Computed values

Task: estimate the DFT-HSE06 result for La2Bi2O7 in P21.
Answer: computed least direct gap 1.44 eV, computed band gap with spin-orbit coupling 1.46 eV and computed least direct gap with spin-orbit coupling 1.48 eV

Task: estimate the DFT-r2SCAN result for BrCd2FO in C2/m, monoclinic.
Answer: energy of formation -1.51 eV per atom